First-principles data

Compound, Case, Method, Remark, Shortest O–Ru bond length between adsorbate and surface [angstrom]
atomic O on C₂H₅-precovered Ru(10-15) (5.9 C₂H₅/nm²), 1.35 nm² cell, rev-vdW-DF2, the layer rearranges into a lower form than its reference; the search may have missed a lower arrangement of the layer, 1.90